| formula | case | theory | remark | result |
|---|---|---|---|---|
| low-density a-InGaZnO4 (ρ = 5.53 g/cm³) | Ga atom (neighbours O at 1.80, 1.84 and 1.87 Å; H at 1.72 Å; nearest metal In at 3.15 Å; 1.72 Å from the defect) at an O vacancy holding one H (charge -1; as H on metal; the missing O was bonded to 2 In, 1 Ga and 1 Zn; nearest metals Zn at 1.9 Å, Ga at 2.0 Å, In at 2.6 Å, In at 2.8 Å and Ga at 3.2 Å) | HSE06 on r2SCAN geometries | such values missed their lab check; a learned potential made the glass; metals trap two of the electrons, and in HSE06 such forms are almost never as stable as charge +1 | ⁷¹Ga quadrupolar coupling constant C_Q -25.0 MHz; EFG tensor asymmetry 0.64 |
| a-InGaZnO (In:Ga:Zn = 4:2:3) | Ga atom (bonded to 4 O at 1.80 to 1.86 Å), no defects, quench #6 | LAK on r2SCAN geometries | such values missed their lab check; a learned potential made the glass | ⁷¹Ga quadrupolar coupling constant C_Q 15.0 MHz |
| a-InGaZnO (In:Ga:Zn = 1:1:4) | Ga atom (bonded to 4 O; 3.65 Å from the defect) at an O vacancy (charge +2; the missing O was bonded to 1 In and 3 Zn; nearest metals Zn at 1.9 Å, Zn at 2.1 Å, In at 2.2 Å, Zn at 2.5 Å and Zn at 3.6 Å) | HSE06 on r2SCAN geometries | such values missed their lab check; a learned potential made the glass | ⁷¹Ga quadrupolar coupling constant C_Q -14.2 MHz |
| amorphous In-Ga oxide (In:Ga = 1:5) | Ga atom (bonded to 4 O at 1.82 to 1.88 Å), defect-free, quenched sample 2 | r2SCAN | such values missed their lab check; a learned potential made the glass | ⁷¹Ga quadrupolar coupling constant C_Q -13.4 MHz; EFG tensor asymmetry 0.50 |
| amorphous indium-gallium oxide (1:1 In:Ga) | Ga atom (bonded to 4 O; 3.72 Å from the defect) at an O vacancy (charge 0; the missing O was bonded to 3 In; nearest metals In at 1.8 Å, In at 2.0 Å, In at 2.0 Å, Ga at 3.2 Å and In at 3.6 Å) | LAK on r2SCAN geometries | such values missed their lab check; a learned potential made the glass | ⁷¹Ga quadrupolar coupling constant C_Q 18.5 MHz |
| a-InGaZnO (In:Ga:Zn = 1:3:6) | Ga atom (bonded to 4 O at 1.79 to 1.87 Å), no defects, quench #2 | LAK on r2SCAN geometries | such values missed their lab check; a learned potential made the glass | ⁷¹Ga quadrupolar coupling constant C_Q -17.4 MHz |
| a-InGaZnO (In:Ga:Zn = 1:3:2) | Ga atom (bonded to 5 O; 3.77 Å from the defect) at an O vacancy holding one H (charge +1; as H on metal; the missing O was bonded to 1 In, 1 Ga and 2 Zn; nearest metals Ga at 1.7 Å, Zn at 2.1 Å, Zn at 2.3 Å, In at 2.8 Å and Ga at 3.5 Å) | HSE06 on r2SCAN geometries | such values missed their lab check; a learned potential made the glass | ⁷¹Ga quadrupolar coupling constant C_Q -9.5 MHz |
| amorphous Ga2O3 | Ga atom (bonded to 6 O; 3.94 Å from the defect) at interstitial H (charge -1; as H on metal; nearest metals Ga at 1.7 Å, Ga at 1.8 Å, Ga at 2.6 Å, Ga at 3.2 Å and Ga at 3.4 Å) | HSE06 on r2SCAN geometries | such values missed their lab check; a learned potential made the glass; usually not the lowest form at this charge | ⁷¹Ga quadrupolar coupling constant C_Q 11.8 MHz |
| a-InGaZnO (In:Ga:Zn = 5:1:6) | Ga atom (bonded to 4 O; 3.17 Å from the defect) at an O vacancy (charge +2; the missing O was bonded to 2 In and 2 Zn; nearest metals Zn at 1.9 Å, In at 2.2 Å, In at 2.3 Å, Zn at 2.6 Å and Ga at 3.2 Å) | LAK on r2SCAN geometries | such values missed their lab check; a learned potential made the glass | ⁷¹Ga quadrupolar coupling constant C_Q 27.3 MHz |
| amorphous gallium-zinc oxide (1:1 Ga:Zn) | Ga atom (bonded to 4 O at 1.86 to 1.87 Å), no defects, quench #2 | r2SCAN with semicore states | such values missed their lab check; a learned potential made the glass | ⁷¹Ga quadrupolar coupling constant C_Q -9.1 MHz |
| a-InGaZnO (In:Ga:Zn = 2:2:1) | Ga atom (bonded to 6 O; 3.81 Å from the defect) at interstitial H (charge -1; as H on metal; nearest metals Ga at 1.7 Å, Zn at 1.8 Å, Zn at 2.7 Å, Ga at 3.0 Å and Ga at 3.1 Å) | HSE06 on r2SCAN geometries | such values missed their lab check; a learned potential made the glass; usually not the lowest form at this charge | ⁷¹Ga quadrupolar coupling constant C_Q -5.8 MHz |
| amorphous In-Ga-Zn oxide (In:Ga:Zn = 3:2:1) | Ga atom (bonded to 4 O at 1.85 to 1.90 Å), defect-free, quenched sample 2 | r2SCAN with semicore states | such values missed their lab check; a learned potential made the glass | ⁷¹Ga quadrupolar coupling constant C_Q 11.5 MHz |
| amorphous indium-gallium oxide (2:1 In:Ga) | Ga atom (neighbours O at 1.83, 1.93, 2.03 and 2.11 Å; H at 1.62 Å; nearest metal In at 3.10 Å; 1.62 Å from the defect) at an O vacancy holding two H (charge 0; as two H on metals; the missing O was bonded to 3 In and 1 Ga; nearest metals Ga at 1.9 Å, In at 2.2 Å, In at 2.3 Å, In at 2.5 Å and In at 3.4 Å) | r2SCAN | such values missed their lab check; a learned potential made the glass | ⁷¹Ga quadrupolar coupling constant C_Q -19.6 MHz; EFG tensor asymmetry 0.77 |
| a-InGaZnO (In:Ga:Zn = 3:1:2) | Ga atom (bonded to 4 O; 3.82 Å from the defect) at an O vacancy (charge 0; the missing O was bonded to 1 In and 3 Zn; nearest metals In at 1.7 Å, Zn at 2.0 Å, Zn at 2.3 Å, Zn at 2.5 Å and Zn at 3.4 Å) | HSE06 on r2SCAN geometries | such values missed their lab check; a learned potential made the glass; it may ionize in a larger cell | ⁷¹Ga quadrupolar coupling constant C_Q 16.1 MHz |